Simulation summary

Compound  Space group  Case  Functional  Remark  top zone-centre optical mode [1/cm]
TiMn<sub>2</sub>Ga  Fm-3m, #225  +2.4% biaxial strain in the (001) plane, other dimensions held  r2SCAN meta-GGA  doubtful; without LO-TO splitting  231
K<sub>4</sub>AuBr<sub>2</sub>Cl  P2/m, #10  on the lattice of Rb4AuBr2Cl  DFT (PBEsol)  without LO-TO splitting  127